{"formula": "rhombohedral YScO2", "sg": "R-3m, No. 166", "xc": "r2SCAN50", "calculated widest gap near the Fermi level [eV]": 0.400, "calculated gap between filled and empty levels [eV]": 0.400}
{"formula": "Sc4CoNi3", "sg": "P4/mmm", "case": "(110) surface, 6.6 Å film", "xc": "r2SCAN", "net moment [μB/atom]": 0.1}
{"formula": "tetragonal Ti4MoCu3", "sg": "P4/mmm, No. 123", "case": "neutral Cu_Mo, 32-atom host supercell", "xc": "PBEsol", "density of states within about 0.4 eV of the Fermi level [states/eV per atom]": 1.104, "spin polarisation near the Fermi level [%]": 3.22, "net spin moment of the cell [μB]": 5.913, "largest spin moment on one atom [μB]": 0.519}
{"formula": "AgMnSe2", "sg": "R3m", "xc": "PET-OMat-S (machine-learned potential)", "remark": "not the ground state; without LO-TO splitting", "top optical phonon [cm-1]": 222}
{"formula": "tetragonal SrY3Zn4", "sg": "P4/mmm, No. 123", "case": "La_Sr, 1 out of 4", "xc": "r2SCAN+SOC", "remark": "doubtful: it includes the strain energy of another functional's geometry", "substitution energy [eV]": -0.4}
{"formula": "tetragonal ordered AlP0.75As0.25", "sg": "I-42m, No. 121", "case": "Ti_Al, 1 out of 16", "xc": "MS-PBEl", "net spin moment of the cell [μB]": 0.999, "largest spin moment on one atom [μB]": 0.833}
{"formula": "cubic HfNbCr4", "sg": "F-43m, No. 216", "case": "Co_Cr, 1 out of 16", "xc": "r2SCAN", "lattice constant a [Å]": 6.968, "mean distance from the doped site to its 6 nearest neighbours [Å]": 2.480, "change in volume per atom [%]": -0.612}
{"formula": "monoclinic AsSb2P3", "sg": "Cm, No. 8", "xc": "HSE06+D3(BJ)", "calculated band gap [eV]": 0.5}
{"formula": "orthorhombic SrNiAl2", "sg": "Cmcm, No. 63", "case": "Tl_Al, 1 out of 16", "xc": "r2SCAN", "density of states within about 0.4 eV of the Fermi level [states/eV per atom]": 0.482}
{"formula": "tetragonal Ir2NiO6", "sg": "P42/mnm, No. 136", "case": "(001) surface plane, 13.9 Å thick film", "xc": "HSE12s", "remark": "doubtful: it includes the strain energy of another functional's geometry", "surface energy [J/m2]": 1.6}
{"formula": "rhombohedral MgTi4S8", "sg": "R-3m, No. 166", "case": "Se_S (4-fold site), 12.5% Se substitution", "xc": "r2SCAN+D3(BJ)", "density of states within about 0.4 eV of the Fermi level [states/eV per atom]": 0.479}
{"formula": "orthorhombic TiPdAu2", "sg": "Pmmn, No. 59", "case": "(100) surface plane, 9.4 Å thick film", "xc": "PBEsol", "density of states within about 0.2 eV of the Fermi level [states/eV per atom]": 0.762}
{"formula": "orthorhombic AgNCO", "sg": "Cmcm, No. 63", "case": "Si_O, 1 out of 8", "xc": "r2SCAN+D3(BJ)", "lattice constant a [Å]": 3.846, "lattice constant b [Å]": 10.84, "lattice constant c [Å]": 5.787, "mean distance from the doped site to its nearest neighbour [Å]": 1.734, "change in volume per atom [%]": 2.627}
{"formula": "Lu2ZrO5", "case": "(001) film, about 11 Å thick (on the ordered crystal's own axes), with La for the outermost Lu", "xc": "PBEsol", "mean distance to the nearest neighbour [Å]": 2.084, "height between the outermost atoms [Å]": 9.308, "distance from a replaced site to the nearest atom of the rest of the film [Å]": 2.107}
{"formula": "rhombohedral Hf2Al2Si2C5", "sg": "R3m, No. 160", "case": "Cd_Al (3-fold site), 1 out of 8", "xc": "mBEEF", "density of states within about 0.4 eV of the Fermi level [states/eV per atom]": 0.131}
{"formula": "rhombohedral Ga3Al2N3P2", "sg": "R3m, No. 160", "xc": "r2SCAN+SOC", "remark": "doubtful: it includes the strain energy of another functional's geometry", "energy of formation [eV/atom]": -0.5}
{"formula": "Cu2ZnGeTe4", "sg": "I-42m", "case": "Nb substituting for Cu, 1 in 8", "xc": "SevenNet-0+D3(BJ) (machine-learned potential)", "substitution energy [eV]": 1.0}
{"formula": "rhombohedral ordered AlP0.4Sb0.6", "sg": "R3m, No. 160", "case": "(11-20) surface plane, 8.3 Å thick film", "xc": "rMS-RPBEl", "electron affinity [eV]": 4.1}
{"formula": "hexagonal HfCuZn", "sg": "P-62m, No. 189", "case": "(10-10) surface plane, 11.7 Å thick film", "xc": "BLYP", "density of states within about 0.2 eV of the Fermi level [states/eV per atom]": 0.873}
{"formula": "orthorhombic Si13C", "sg": "Imm2, No. 44", "case": "P_Si (site 3 of 7), 3.85% P substitution", "xc": "AM05", "calculated gap between filled and empty levels [eV]": 0.000}
{"formula": "tetragonal MgAl2Se4", "sg": "P-42m, No. 111", "case": "S_Se, 1 out of 16", "xc": "PBEsol", "substitution energy [eV]": -0.4}
{"formula": "trigonal ordered In0.25Ga0.75Se0.5S0.5", "sg": "P-3m1, No. 164", "case": "Ge_Ga (next to 1 Ga and 3 Se), 1 out of 18", "xc": "r2SCAN+D3(BJ)", "calculated gap between filled and empty levels [eV]": 0.000}
{"formula": "monoclinic In2Ga2ZnCuO8", "sg": "Pm, No. 6", "xc": "HSE12", "largest spin moment on one atom [μB]": 0.808}
{"formula": "orthorhombic NbTi5Si6", "sg": "Immm, No. 71", "case": "neutral V_Si (site 1 of 3), 24-atom host supercell", "xc": "r2SCAN", "mean outward shift of the defect site's first shell of neighbours [Å]": -0.008, "largest shift of a host atom [Å]": 0.060}